Simulation summary

Within ωB97M-V//r2SCAN+rVV10, the reaction C2H3O2* + H2O → AcOH + OH* at a full inhibitor layer of acetic acid (bound by AcOH + OH* → C2H3O2* + H2O; 0.7 per nm²) on methylated amorphous SiO2 as a model for SiOCH, with 2.8 Si–CH3 nm⁻² and 1.4 OH nm⁻² (in-plane cell area 1.45 nm²) (remark: r2SCAN+rVV10 missed its lab check on layers' densities and losses; one patch of a glass that a learned potential made; the slab may have a lower form) is found to have an energy barrier with respect to the adsorbed state of 0.59 eV, a TS energy relative to separated reactants of 0.10 eV, an energy of the adsorbed products relative to the separated reactants of -0.48 eV, an energy of the separated products relative to the separated reactants of 0.04 eV and a gaseous product desorption energy of 0.52 eV.

The reaction O-H* + Ru(cymene)(chd) → O-Ru(chd)(cymene·H)* (Ru(cymene)(chd) = (1,3-cyclohexadiene)(p-cymene)ruthenium) on β-Si3N4(0001) with 6.0 OH/nm² and 6.0 NH/nm² (in-plane cell area 1.50 nm²) was studied in r2SCAN+rVV10 (remark: this method missed its lab check on barriers; a lower path may exist; the saddle may be that of another motion; the slab has a lower form), where its energy barrier with respect to the adsorbed state equals 1.67 eV and its TS energy relative to separated reactants equals 0.79 eV.

The reaction AlHMe2 → AlMe2* + H* (AlHMe2 = hydridodimethylaluminium) on bare TiN(100) (1.16 nm² cell) was studied in RPBE//r2SCAN+rVV10 (remark: r2SCAN+rVV10 missed its lab check on barriers), where its energy barrier with respect to the adsorbed state equals 1.81 eV and its TS energy relative to separated reactants equals 0.65 eV.

Within rev-vdW-DF2//r2SCAN+rVV10, the reaction O-H* + HfCpCl3 → O-HfCl3* + CpH (HfCpCl3 = trichloro(cyclopentadienyl)hafnium) on amorphous Al2O3 surface with an OH density of 7.2 nm⁻² (in-plane cell area 1.11 nm²) (remark: r2SCAN+rVV10 missed its lab check on barriers; a higher saddle may lie on the way; includes a surface proton's move; one patch of a glass that a learned potential made; other bonds change too; the slab has a lower form) is found to have an energy barrier with respect to the adsorbed state of 1.07 eV.

The reaction NH2* + H* → NH3(g) (recombinative desorption) at two neighbouring top atoms (B-NH2 and Ga-H) on otherwise H-covered GaN(0001) (H on three top atoms in four, 1.05 nm² cell) was studied in HSE06-D3(BJ)//r2SCAN+rVV10 (remark: r2SCAN+rVV10 missed its lab check on barriers; the reference surface relaxed to a lower form), where its Ea equals 1.47 eV, its energy barrier of the reverse surface reaction, from adsorbed products equals 0.56 eV and its max(Ej − Ei) over all states i and later states j of the reaction path, including the desorbed state equals 2.27 eV.

Within RPBE//r2SCAN+rVV10, the reaction SiH3(g) + Cl* → SiH3Cl(g) (abstraction by a radical) at a surface Ge atom next to Ge on Cl-covered Si(001)-2×1 (2.36 nm² cell) (remark: r2SCAN+rVV10 missed its lab check on barriers; a barrierless path may exist) is found to have an activation energy with respect to the adsorbed reactant of 0.00 eV, a transition state energy with respect to the isolated reactants of 0.06 eV, an energy barrier of the reverse surface reaction, from adsorbed products of 1.20 eV and a max(Ej − Ei) over all states i and later states j of the reaction path, including the desorbed state of 0.06 eV.

Within rev-vdW-DF2//r2SCAN+rVV10, the reaction hexyne → C6H10* (in which its C bonds to the surface's O; hexyne = 3-hexyne) on hydroxylated m-ZrO2(-111), bridging OH coverage 4.5 nm⁻² (in-plane cell area 1.33 nm²) (remark: r2SCAN+rVV10 missed its lab check on barriers) is found to have an energy barrier with respect to the adsorbed state of 1.23 eV and a TS energy relative to separated reactants of 0.56 eV.

Within r2SCAN+rVV10, the reaction H2Se(g) → SeH* + H* (dissociative adsorption) at the two atoms of one dimer (bare Si and bare Si) on otherwise H-covered Si(001)-2×1 (2.36 nm² cell) (remark: this method missed its lab check on barriers; no saddle was found; the barrier from the intact adsorbed state is unknown) is found to have a forward barrier from the beginning of the reaction path of 0.00 eV.